Within Boltzmann equation in PET-MAD, on a structure that the potential relaxed and DFT didn't, rhombohedral LaAlO3 (R-3c) (temperature: 300, grain: 20) is found to have a share of the lattice thermal conductivity that is tunnelling between modes at 300 K by the Boltzmann equation in a learned potential of 7 %, a share of the heat-carrying phonons' scattering that is by four-phonon collisions at 300 K by the Boltzmann equation in a learned potential of 7 %, a free path beyond which half of the heat is carried at 300 K by the Boltzmann equation in a learned potential of 5.0 nm and a mean lattice thermal conductivity in grains of 20 nm at 300 K by the Boltzmann equation in a learned potential of 7.52 W/(m K). intermetallic LiMgCdIn (I-4m2) was studied in DFT (r2SCAN), where its share of sunlight that a flat surface absorbs equals 17 %, its plasmonic quality −ε1/ε2 at 250 nm equals 2.20, its reflectance at 250 nm equals 73 %, its transmittance of daylight through a film 10 nm thick equals 27 %, its contrast of the reflectance between polarisations at 250 nm equals 3 points and its ratio of the second-greatest to the greatest of the three principal plasma energies equals 1. H2SeO4 (P-4) was studied in r2SCAN+rVV10, where its net magnetic moment equals 0.0 μB per atom. Within DFT (r2SCAN), α′-Ca(BH4)2 (I-42d) is found to have a volume of 10 Å³ per atom.